amorphous HfO2 with 6.7×10¹⁴ OH/cm², reaction [C4H9S]* + LaCp3 → C5H5* + [C4H9S]La(C5H5)2* (LaCp3 = tris(cyclopentadienyl)lanthanum) at a full inhibitor layer of butanethiol (bound by BuSH + OH* → C4H9S* + H2O; 3.3 per nm²), surface cell area 1.19 nm² by ωB97M-V//r²SCAN+rVV10 (remark: not checked against measurements; in the adsorbed product the ligand only bridges to the surface; one patch of a glass that a learned potential made) -> energy change of reaction from isolated reactants to adsorbed products -0.77 eV